Calculated properties

Task: estimate the DFT-PBEsol result for HgIn2 [I4/mmm].
Answer: a-axis lattice constant 3.419 Å, lattice parameter c 12.59 Å, crystallographic density D_x 9.707 g/cm3, mean distance to the closest neighbouring atom 3.162 Å and shortest interatomic distance d_min 3.162 Å

Task: estimate the TPSS result for the (010) surface of LiSrSb [Pnma] (9.5 Å film).
Answer: E_vac − E_CBM 1.76 eV

Task: estimate the rev-vdW-DF2 result for P substituting for S in TiMoS2Te2 [P-6m2] (1 in 8) (remark: doubtful).
Answer: average DOS within approximately ±0.4 eV of the Fermi level 0.578 states/eV per atom

Q: What does PET-OMat-S (machine-learned potential) give for Al2As3GaIn3P3 [P31m]?
A: The E_form is -0.31 eV atom⁻¹.

Q: What does MACE-MPA-0 (machine-learned potential) give for La4TeS3O4 [Cm]?
A: The G_VRH is 33.26 GPa, the modulus of elasticity (Hill average) is 88.61 GPa, the frequency of the highest optical mode at Γ in the computed cell is 456.1 cm^-1, the enthalpy of mixing ΔH_mix from the Cmce end members LaSO and LaTeO is -3.082 meV/atom, the Voigt-Reuss-Hill Poisson ratio ν_VRH is 0.332 and the longitudinal sound speed in the polycrystalline material is 4.833 km s⁻¹.

Task: estimate the DFT-PBEsol result for the (001) surface plane of galena (PbS) [Fm-3m] (14.8 Å thick).
Answer: specific surface energy 0.27 J/m²

Task: estimate the DFT-PBE result for the (110) MoN surface [I4/mmm] (6.0 Å thick) (remark: doubtful).
Answer: average DOS within approximately ±0.2 eV of the Fermi level 0.280 states/eV per atom

Q: What does DFT-PBEsol give for the (110) rock-salt CdO surface (10.0 Å thick)?
A: The E_vac − E_F is 4.96 eV.